Computed values

Crystal	System	Functional	Remark	¹⁷O quadrupolar coupling constant C_Q [MHz]	Electric field gradient asymmetry parameter
low-density a-InGaZnO4 model with ρ = 5.53 g·cm⁻³	O atom (bonded to 1 In and 2 Zn; 3.01 Å from the defect) at interstitial H (charge -1; as H on metal; nearest metals Zn at 1.6 Å, In at 2.0 Å, Zn at 3.2 Å, Zn at 3.3 Å and In at 3.7 Å)	r2SCAN	such values missed their lab check; a learned potential made the glass; usually not the lowest form at this charge	3.55	0.78